Computed values

VBaF$_{4}$ (space group Cmcm) by r²SCAN+U => formation energy -3.59 eV per atom
InCe$_{2}$Na$_{3}$S$_{6}$ (space group C2/m) by r²SCAN => formation energy -1.73 eV per atom
VTi$_{5}$N$_{6}$ (space group C2/m) by r²SCAN => formation energy -1.83 eV per atom
Ta$_{2}$FeSr$_{3}$O$_{9}$ (space group C2/m) by r²SCAN+U => formation energy -3.16 eV per atom
Al$_{2}$Au$_{6}$Ge (space group C2/m) by r²SCAN => formation energy -0.15 eV per atom
Mn$_{2}$Mg$_{3}$O$_{8}$ (space group Cmce) by r²SCAN+U => formation energy -2.11 eV per atom
Cu6MnTaS8 (space group P-4m2) by r²SCAN => formation energy -0.59 eV per atom
In$_{4}$Zn$_{2}$Sc$_{3}$ (space group C2/m) by r²SCAN => formation energy -0.42 eV per atom
InPd$_{6}$Ca$_{5}$ (space group Immm) by r²SCAN => formation energy -0.66 eV per atom
BaSbCl (space group P2$_{1}$/m) by r²SCAN+rVV10 => formation energy -1.98 eV per atom
SnMnK$_{2}$F$_{6}$ (space group R-3) by r²SCAN+U => formation energy -2.79 eV per atom
Cr5N6 (space group P63/mcm) by r²SCAN => formation energy -0.57 eV per atom
U$_{2}$CrNa$_{2}$Se$_{6}$ (space group C2/m) by r²SCAN+rVV10 => formation energy -1.34 eV per atom
Bi$_{2}$TbTl$_{3}$Se$_{6}$ (space group C2/m) by r²SCAN+rVV10 => formation energy -0.87 eV per atom
CoCeKSe$_{3}$ (space group Cmcm) by r²SCAN+rVV10 => formation energy -1.42 eV per atom
HfK$_{6}$F$_{12}$ (space group R-3) by r²SCAN => formation energy -2.96 eV per atom
InPt$_{4}$Rh$_{4}$ (space group I4/mmm) by r²SCAN => formation energy -0.13 eV per atom
Rb5Te3 (space group I4/m) by r²SCAN+rVV10 => formation energy -1.18 eV per atom
Zn$_{3}$Pd$_{2}$Ni (space group P4/mmm) by r²SCAN => formation energy -0.47 eV per atom
SnIn$_{2}$Te$_{4}$ (space group I-4) by r²SCAN+rVV10 => formation energy -0.29 eV per atom
C$_{12}$H$_{12}$N$_{4}$ (space group C2/c) by r²SCAN+rVV10 => formation energy 0.00 eV per atom
CuRh$_{2}$Zr$_{3}$ (space group P4/mmm) by r²SCAN => formation energy -0.58 eV per atom
Pu$_{2}$CeO$_{4}$ (space group Fd-3m) by r²SCAN+U => formation energy -3.30 eV per atom
Sn$_{4}$In$_{2}$Ba (space group Cmmm) by r²SCAN => formation energy -0.23 eV per atom